MACE-MPA-0 (machine-learned potential) predicts that Ag2Ni3Sn2 in R-3m has an elastic modulus C<sub>44</sub> of 20.35 GPa, a VRH Poisson's ratio of 0.364, an isotropic aggregate V<sub>P</sub> of 3.870 km/s, a speed of sound (shear waves, polycrystal) of 1.791 km/s and a θ<sub>D</sub> from the mean sound velocity of 236.9 K.

PET-MAD-S 1.6 (machine-learned potential) gives InGaAl3As5 in R3m an elastic modulus C<sub>44</sub> of 32.37 GPa, a VRH Poisson's ratio of 0.261, a Vickers hardness predicted by an empirical model of 5.523 GPa, an isotropic aggregate V<sub>P</sub> of 5.046 km/s, a speed of sound (shear waves, polycrystal) of 2.871 km/s and a θ<sub>D</sub> from the mean sound velocity of 329.6 K.

PBEsol predicts that HfAgZn2 in Fm-3m has an elastic modulus C<sub>44</sub> of 64.04 GPa, a VRH Poisson's ratio of 0.349, an isotropic aggregate V<sub>P</sub> of 4.053 km/s, a speed of sound (shear waves, polycrystal) of 1.952 km/s and a θ<sub>D</sub> from the mean sound velocity of 259.3 K.

PET-OMAD-S (machine-learned potential) gives ZrV<sub>5</sub>N<sub>6</sub> in P-3m1 an elastic modulus C<sub>44</sub> of 174.1 GPa, a VRH Poisson's ratio of 0.316, an isotropic aggregate V<sub>P</sub> of 8.277 km/s, a speed of sound (shear waves, polycrystal) of 4.290 km/s and a θ<sub>D</sub> from the mean sound velocity of 688.1 K.

PET-MAD-S 1.6 (machine-learned potential) gives TaNbTi<sub>2</sub>C<sub>3</sub> in R3m (remark: doubtful: the cell is unstable against strain in DFT) an elastic modulus C<sub>44</sub> of 12.10 GPa and a VRH Poisson's ratio of 0.381.

PET-OMat-S+D3(BJ) (machine-learned potential) gives SnSi<sub>7</sub>C<sub>8</sub> in R3m an elastic modulus C<sub>44</sub> of 141.2 GPa, a VRH Poisson's ratio of 0.177, a Vickers hardness predicted by an empirical model of 24.99 GPa, an isotropic aggregate V<sub>P</sub> of 10.39 km/s, a speed of sound (shear waves, polycrystal) of 6.507 km/s and a θ<sub>D</sub> from the mean sound velocity of 961.6 K.

PET-MAD-S 1.6 (machine-learned potential) gives Cs<sub>2</sub>NaLiSe<sub>2</sub> in P-4m2 an elastic modulus C<sub>44</sub> of 8.98 GPa, a VRH Poisson's ratio of 0.276, an isotropic aggregate V<sub>P</sub> of 2.946 km/s, a speed of sound (shear waves, polycrystal) of 1.639 km/s and a θ<sub>D</sub> from the mean sound velocity of 172.4 K.

PBEsol gives Ga6AlP3Sb4 in R3m an elastic modulus C<sub>44</sub> of 31.35 GPa, a VRH Poisson's ratio of 0.260, a Vickers hardness predicted by an empirical model of 5.272 GPa, an isotropic aggregate V<sub>P</sub> of 4.695 km/s, a speed of sound (shear waves, polycrystal) of 2.674 km/s and a θ<sub>D</sub> from the mean sound velocity of 303.0 K.

PET-OMAD-S (machine-learned potential) gives ZrTi<sub>2</sub>Pd in P4/mmm an elastic modulus C<sub>44</sub> of 65.97 GPa, a VRH Poisson's ratio of 0.325, an isotropic aggregate V<sub>P</sub> of 4.933 km/s, a speed of sound (shear waves, polycrystal) of 2.512 km/s and a θ<sub>D</sub> from the mean sound velocity of 325.3 K.

PET-OMAD-S (machine-learned potential) predicts that CsKLi<sub>2</sub>Te<sub>2</sub> in P-3m1 has an elastic modulus C<sub>44</sub> of 11.85 GPa, a VRH Poisson's ratio of 0.232, an isotropic aggregate V<sub>P</sub> of 2.905 km/s, a speed of sound (shear waves, polycrystal) of 1.717 km/s and a θ<sub>D</sub> from the mean sound velocity of 178.2 K.

GFN1-xTB (tight binding) gives In2GaAl2P5 in I-4m2 an elastic modulus C<sub>44</sub> of 39.00 GPa, a VRH Poisson's ratio of 0.308, a Vickers hardness predicted by an empirical model of 4.712 GPa, an isotropic aggregate V<sub>P</sub> of 5.587 km/s, a speed of sound (shear waves, polycrystal) of 2.943 km/s and a θ<sub>D</sub> from the mean sound velocity of 342.4 K.

PET-MAD-S 1.6+D3(BJ) (machine-learned potential) predicts that CsRb<sub>2</sub>InI<sub>6</sub> in R3 has an elastic modulus C<sub>44</sub> of 5.56 GPa, a VRH Poisson's ratio of 0.344, an isotropic aggregate V<sub>P</sub> of 2.028 km/s, a speed of sound (shear waves, polycrystal) of 0.990 km/s and a θ<sub>D</sub> from the mean sound velocity of 90.23 K.

PBEsol predicts that MgCdHg<sub>3</sub>Te<sub>5</sub> in R3m has an elastic modulus C<sub>44</sub> of 11.33 GPa, a VRH Poisson's ratio of 0.352, an isotropic aggregate V<sub>P</sub> of 2.947 km/s, a speed of sound (shear waves, polycrystal) of 1.408 km/s and a θ<sub>D</sub> from the mean sound velocity of 145.2 K.

MACE-MPA-0 (machine-learned potential) predicts that Pb<sub>2</sub>SiO<sub>4</sub> in I4/mmm (remark: doubtful: the cell is unstable against strain in DFT) has an elastic modulus C<sub>44</sub> of 6.81 GPa and a VRH Poisson's ratio of 0.352.

PBEsol predicts that SrGaSb in P3m1 has an elastic modulus C<sub>44</sub> of 31.53 GPa, a VRH Poisson's ratio of 0.286, an isotropic aggregate V<sub>P</sub> of 3.534 km/s, a speed of sound (shear waves, polycrystal) of 1.934 km/s and a θ<sub>D</sub> from the mean sound velocity of 210.1 K.

LDA gives AgCuHgSnTe<sub>4</sub> in I-4 an elastic modulus C<sub>44</sub> of 24.91 GPa, a VRH Poisson's ratio of 0.349, an isotropic aggregate V<sub>P</sub> of 3.327 km/s, a speed of sound (shear waves, polycrystal) of 1.601 km/s and a θ<sub>D</sub> from the mean sound velocity of 171.3 K.

HSE06 predicts that LiRhPdZn in F-43m has an elastic modulus C<sub>44</sub> of 71.34 GPa, a VRH Poisson's ratio of 0.324, an isotropic aggregate V<sub>P</sub> of 4.723 km/s, a speed of sound (shear waves, polycrystal) of 2.409 km/s and a θ<sub>D</sub> from the mean sound velocity of 339.9 K.

PET-MAD-S 1.6+D3(BJ) (machine-learned potential) gives HfTi<sub>3</sub>Si<sub>2</sub>C<sub>6</sub> in P3m1 an elastic modulus C<sub>44</sub> of 44.79 GPa, a VRH Poisson's ratio of 0.314, an isotropic aggregate V<sub>P</sub> of 7.275 km/s, a speed of sound (shear waves, polycrystal) of 3.791 km/s and a θ<sub>D</sub> from the mean sound velocity of 545.0 K.

PET-OMat-S (machine-learned potential) gives Eu<sub>3</sub>MgSe<sub>2</sub>Te<sub>2</sub> in R3m an elastic modulus C<sub>44</sub> of 29.58 GPa, a VRH Poisson's ratio of 0.266, an isotropic aggregate V<sub>P</sub> of 3.387 km/s, a speed of sound (shear waves, polycrystal) of 1.912 km/s and a θ<sub>D</sub> from the mean sound velocity of 204.1 K.

PBEsol predicts that HgRh2O4 in Fd-3m has an elastic modulus C<sub>44</sub> of 43.35 GPa, a VRH Poisson's ratio of 0.403, an isotropic aggregate V<sub>P</sub> of 4.970 km/s, a speed of sound (shear waves, polycrystal) of 2.000 km/s and a θ<sub>D</sub> from the mean sound velocity of 292.1 K.

EAM (force field) gives PdAgCu in P3m1 an elastic modulus C<sub>44</sub> of 33.12 GPa, a VRH Poisson's ratio of 0.375, an isotropic aggregate V<sub>P</sub> of 4.295 km/s, a speed of sound (shear waves, polycrystal) of 1.923 km/s and a θ<sub>D</sub> from the mean sound velocity of 263.3 K.

MACE-MPA-0 (machine-learned potential) gives LaZrCo<sub>2</sub> in P4/mmm an elastic modulus C<sub>44</sub> of 8.41 GPa and a VRH Poisson's ratio of 0.397.

GFN1-xTB (tight binding) predicts that MgBi<sub>2</sub>Te<sub>4</sub> in R-3m has an elastic modulus C<sub>44</sub> of 13.97 GPa and a VRH Poisson's ratio of 0.376.

PET-OMat-S (machine-learned potential) predicts that In<sub>4</sub>NPAs<sub>2</sub> in I-4 has an elastic modulus C<sub>44</sub> of 41.08 GPa, a VRH Poisson's ratio of 0.289, a Vickers hardness predicted by an empirical model of 4.600 GPa, an isotropic aggregate V<sub>P</sub> of 4.328 km/s, a speed of sound (shear waves, polycrystal) of 2.356 km/s and a θ<sub>D</sub> from the mean sound velocity of 268.5 K.